Computed values

Task: estimate the r2SCAN+rVV10 result for tetragonal P42/nmc HfO2 with Ca and Ta substituting 3.12% and 6.25% of the cations, respectively (fully relaxed, single Hf29Ta2CaO64 SQS) (remark: this method missed its lab check; the tetragonal cell is distorted, and is tetragonal only on average).
Answer: mean static dielectric constant at fixed strain 28.1, lowest principal static dielectric constant at constant strain 23.7, ε_2^S (static, ε_1^S ≤ ε_2^S ≤ ε_3^S, principal values) 29.5 and greatest principal value of the static relative permittivity tensor at zero strain change 31.2

Task: estimate the DFT-r2SCAN result for bromine hopping between interstitial positions in IrSi (#62) (equilibrium site Br in place of an ejected Si, saddle of highest energy on the (001) in-plane path, Br with 3 nearest Ir and 3 nearest Si, host Si moved off lattice sites) (remark: rough, from a coarse k-mesh).
Answer: Ω_rel 28.5 Å3

Task: estimate the RPBE result for S diffusion along the Ir Σ5(001) twist GB (fcc) (remark: the same calculation in r2SCAN missed its lab check; may depend on the cell's width).
Answer: energy barrier for S interstitial or interstitialcy migration along [-130] 1.47 eV

Task: estimate the r2SCAN+rVV10//rev-vdW-DF2 result for adsorbed NiCl on Al-terminated NiAl(100) (remark: the same calculation in rev-vdW-DF2 missed its lab check).
Answer: ΔE_f (vs. Ni(s), HCl(g), H2(g)) -2.20 eV

Q: What does rev-vdW-DF2 give for the loss of one H atom from adsorbed SiH2 to the Si/Ti-terminated Ti5Si3(0001) surface, leaving SiH* and H* (remark: this method missed its lab check; the program warned about an electronic state; the barrier may be too low, as DFT didn't follow the whole path)?
A: The forward barrier E_a,fwd, referenced to the adsorbed reactant is 0.38 eV.

Task: estimate the DFT-r2SCAN result for a Zn atom (bonded to 3 O; 3.98 Å from the defect) at an O vacancy holding two H (charge 0; as two H on metals; the missing O was bonded to 1 Ga and 3 Zn; nearest metals Ga at 1.6 Å, Zn at 2.1 Å, Zn at 2.2 Å, Zn at 2.7 Å and Zn at 3.4 Å) in amorphous mixed oxide of indium, gallium and zinc in the atomic proportions 1:3:6 (remark: such values missed their lab check; a learned potential made the glass).
Answer: ⁶⁷Zn quadrupole coupling constant (C_Q) 60.1 MHz and quadrupolar asymmetry 0.08

Task: estimate the HISS result for a Ge dangling bond (backed by three O) with added OH near the interface of nitrided GeO2 on Ge(001) (5.1 Å into the a-GeO2 from interface 1) (remark: one site in one model; the defect moves or rebonds away from this site; the site was built around H, so may be tight; a lower structure may be missing; not checked against measurements).
Answer: binding energy (positive if bound) relative to a free OH radical, Fermi level at the VBM of Ge 4.15 eV

Q: What does r2SCAN+rVV10 give for vacancy-compensated Sr-doped Pca2₁ Hf0.5Zr0.5O2, Sr on 3.12% of cation sites and vacancies on 1.56% of O sites ((111) thin film, in-plane biaxial strain +2%, one Zr16Hf15SrO63 quasirandom supercell, homogeneous ferroelectric switching along the polar/spacer layer-exchange path) (remark: not checked against measurements)?
A: The energy of the switched state relative to the initial state, with the dopant sites unchanged is 11.5 meV per formula unit, the spontaneous polarisation along c, taken as half the switched charge is 44.7 μC/cm2 and the out-of-plane component of the spontaneous polarization (P_s) is 25.4 μC/cm2.